Calculated properties

compound, symmetry, case, observed, theory, result
ZrTi₂SnTe₈, P2, -, -, r2SCAN+D3(BJ), ρ_calc 6.153 g/cm^3; mean nearest-neighbour distance 2.798 angstrom; cell parameter a 6.591 angstrom; unit-cell edge length b 7.947 angstrom; c-axis lattice parameter 6.835 angstrom; cell angle beta (conventional cell) 90.57 °
Eu₆Pt₂Au, P-31m, -, -, PBEsol, ρ_calc 8.371 g/cm^3; mean nearest-neighbour distance 2.876 angstrom; cell parameter a 7.152 angstrom; c-axis lattice parameter 6.712 angstrom; avg. NN distance at the Eu site (3 neighbors) 2.905 angstrom
InF₃, R-3c, -, "density 4.39 g/cm³ (hexagonal, 298 K)", PBEsol, ρ_calc 4.684 g/cm^3; mean nearest-neighbour distance 2.073 angstrom; avg. NN distance at the In site (6 neighbors) 2.073 angstrom
Ba₂MgMoO₆, P4/mmm, ordered P4/mmm structure with 67% unlike-atom pairs, -, r2SCAN, ρ_calc 6.055 g/cm^3; mean nearest-neighbour distance 2.126 angstrom
WC, P4/nmm, -, "WC (α, hexagonal, P-6m2): density 15.7 g/cm³ (293 K)", r2SCAN, ρ_calc 15.53 g/cm^3; mean nearest-neighbour distance 2.170 angstrom; cell parameter a 3.044 angstrom; c-axis lattice parameter 4.521 angstrom; avg. NN distance at the C site (14 neighbors) 2.654 angstrom
TiNbBi, P4/nmm, -, -, r2SCAN, ρ_calc 9.812 g/cm^3; mean nearest-neighbour distance 2.904 angstrom; cell parameter a 3.614 angstrom; c-axis lattice parameter 9.062 angstrom; avg. NN distance at the Bi site (10 neighbors) 2.991 angstrom
Cd₄Mg₃S₆Se, R3m, -, -, r2SCAN, ρ_calc 3.811 g/cm^3; mean nearest-neighbour distance 2.500 angstrom; cell parameter a 4.119 angstrom; c-axis lattice parameter 70.62 angstrom; avg. NN distance at the Mg site (4 neighbors) 2.499 angstrom
Nb₇Co, Pm-3, -, -, r2SCAN, ρ_calc 8.522 g/cm^3; mean nearest-neighbour distance 2.624 angstrom; cell parameter a 5.170 angstrom; average Nb-site bond length (first coordination sphere) 2.992 angstrom
C₁₁H₂₄Cl₆In₂Te₂, P-1, -, -, HSE06+D3, ρ_calc 2.297 g/cm^3; mean nearest-neighbour distance 1.384 angstrom; cell parameter a 6.690 angstrom; unit-cell edge length b 12.61 angstrom; c-axis lattice parameter 14.73 angstrom; avg. NN distance at the In site (3 neighbors) 2.367 angstrom
PdCo₆Sn₄, P3m1, -, -, PBEsol, ρ_calc 9.628 g/cm^3; mean nearest-neighbour distance 2.489 angstrom; cell parameter a 4.199 angstrom; c-axis lattice parameter 10.56 angstrom; average Co-site bond length (first coordination sphere) 2.734 angstrom
K₂LiCuPbO₄, Cm, -, -, r2SCAN, ρ_calc 5.337 g/cm^3; mean nearest-neighbour distance 2.208 angstrom; cell parameter a 12.75 angstrom; unit-cell edge length b 3.424 angstrom; c-axis lattice parameter 6.404 angstrom; cell angle beta (conventional cell) 110.9 °
CdAlNO, Pmc21, -, -, HSE06, ρ_calc 5.502 g/cm^3; mean nearest-neighbour distance 1.923 angstrom; cell parameter a 3.222 angstrom; unit-cell edge length b 5.999 angstrom; c-axis lattice parameter 5.291 angstrom; avg. NN distance at the Cd site (4 neighbors) 2.261 angstrom
TaZrSTe₃, P3m1, -, -, r2SCAN+rVV10, ρ_calc 7.109 g/cm^3; mean nearest-neighbour distance 2.743 angstrom; cell parameter a 3.737 angstrom; c-axis lattice parameter 13.27 angstrom; avg. NN distance at the Ta site (3 neighbors) 2.517 angstrom
PN₂Br₅, P1, -, -, r2SCAN+D3(BJ), ρ_calc 3.062 g/cm^3; mean nearest-neighbour distance 2.002 angstrom; cell parameter a 5.875 angstrom; unit-cell edge length b 6.172 angstrom; c-axis lattice parameter 7.518 angstrom; average Br-site bond length (first coordination sphere) 2.327 angstrom
MgSn₂Zn₃O₆, P4mm, -, -, r2SCAN+rVV10, ρ_calc 5.090 g/cm^3; mean nearest-neighbour distance 2.037 angstrom; cell parameter a 3.894 angstrom; c-axis lattice parameter 11.91 angstrom; avg. NN distance at the Mg site (4 neighbors) 1.962 angstrom
MnTaMoIr, P-43m, -, -, PBEsol, ρ_calc 14.72 g/cm^3; mean nearest-neighbour distance 2.626 angstrom; cell parameter a 6.184 angstrom
NaLi₃PtO₄, P1, -, -, r2SCAN, ρ_calc 5.055 g/cm^3; mean nearest-neighbour distance 1.954 angstrom; cell parameter a 5.092 angstrom; unit-cell edge length b 5.305 angstrom; c-axis lattice parameter 7.722 angstrom
Mg₂Cd₂S₃Se, C2, -, -, HSE06, ρ_calc 3.741 g/cm^3; mean nearest-neighbour distance 2.492 angstrom; cell parameter a 11.63 angstrom; unit-cell edge length b 11.70 angstrom; c-axis lattice parameter 8.249 angstrom; cell angle beta (conventional cell) 134.8 °
Cr₇Te₈, C2/m, -, -, PBEsol, ρ_calc 6.971 g/cm^3; mean nearest-neighbour distance 2.720 angstrom; cell parameter a 11.97 angstrom; unit-cell edge length b 7.985 angstrom; c-axis lattice parameter 9.106 angstrom; cell angle beta (conventional cell) 130.7 °
ZrTaSiSn, P3m1, -, -, r2SCAN, ρ_calc 8.473 g/cm^3; mean nearest-neighbour distance 2.651 angstrom; cell parameter a 3.708 angstrom; c-axis lattice parameter 27.58 angstrom; avg. NN distance at the Si site (6 neighbors) 2.569 angstrom
PbTa₅C₃Ge₃, P3m1, -, -, r2SCAN, ρ_calc 10.34 g/cm^3; mean nearest-neighbour distance 2.277 angstrom; cell parameter a 3.254 angstrom; c-axis lattice parameter 23.92 angstrom; average Ta-site bond length (first coordination sphere) 2.038 angstrom
Mg₄YSe₅, I4/mmm, -, -, r2SCAN, ρ_calc 4.480 g/cm^3; mean nearest-neighbour distance 2.727 angstrom; cell parameter a 3.926 angstrom; c-axis lattice parameter 27.94 angstrom; avg. NN distance at the Y site (6 neighbors) 2.817 angstrom
HfVSn₂S₈, P3m1, ferromagnetic (0001) planes stacked antiferromagnetically, -, rVV10, ρ_calc 4.536 g/cm^3; mean nearest-neighbour distance 2.553 angstrom
Co₂AuAl₄, Imm2, -, -, r2SCAN, ρ_calc 7.415 g/cm^3; mean nearest-neighbour distance 2.484 angstrom; cell parameter a 2.858 angstrom; unit-cell edge length b 3.432 angstrom; c-axis lattice parameter 19.31 angstrom; avg. NN distance at the Au site (12 neighbors) 2.760 angstrom
Co4IrNiAl2, Cmmm, -, -, PBEsol, ρ_calc 9.866 g/cm^3; mean nearest-neighbour distance 2.501 angstrom; cell parameter a 5.076 angstrom; unit-cell edge length b 7.092 angstrom; c-axis lattice parameter 5.054 angstrom; avg. NN distance at the Ir site (12 neighbors) 2.531 angstrom
NaO₂I, C2/c, -, -, PBEsol, ρ_calc 4.672 g/cm^3; mean nearest-neighbour distance 2.026 angstrom; cell parameter a 6.657 angstrom; unit-cell edge length b 6.578 angstrom; c-axis lattice parameter 6.752 angstrom; cell angle beta (conventional cell) 119.0 °
Pd₄Cu₅, C2/m, -, -, r2SCAN, ρ_calc 10.41 g/cm^3; mean nearest-neighbour distance 2.610 angstrom; cell parameter a 8.386 angstrom; unit-cell edge length b 3.724 angstrom; c-axis lattice parameter 7.997 angstrom; cell angle beta (conventional cell) 108.2 °
CaCu, Pm-3m, -, "CaCu (α, Pnma): density 3.52 g/cm³ (X-ray diffraction)", r2SCAN, ρ_calc 3.904 g/cm^3; mean nearest-neighbour distance 3.059 angstrom; cell parameter a 3.532 angstrom; avg. NN distance at the Cu site (8 neighbors) 3.059 angstrom
Ba₅Sn, P4/mmm, -, -, r2SCAN, ρ_calc 3.908 g/cm^3; mean nearest-neighbour distance 3.989 angstrom; cell parameter a 4.370 angstrom; avg. NN distance at the Sn site (8 neighbors) 3.607 angstrom
V₂Re₂Se₅Te₃, P3m1, -, -, rev-vdW-DF2, ρ_calc 7.961 g/cm^3; mean nearest-neighbour distance 2.575 angstrom; cell parameter a 3.412 angstrom; c-axis lattice parameter 25.89 angstrom; avg. NN distance at the V site (6 neighbors) 2.550 angstrom
Ti4P5, I4/m, -, -, r2SCAN, ρ_calc 3.815 g/cm^3; mean nearest-neighbour distance 2.461 angstrom; cell parameter a 7.797 angstrom; c-axis lattice parameter 4.959 angstrom; average P-site bond length (first coordination sphere) 2.481 angstrom
LiTcO₄, Cmcm, -, -, HSE06, ρ_calc 3.419 g/cm^3; mean nearest-neighbour distance 1.749 angstrom; cell parameter a 5.755 angstrom; unit-cell edge length b 8.589 angstrom; c-axis lattice parameter 6.635 angstrom; avg. NN distance at the Tc site (4 neighbors) 1.693 angstrom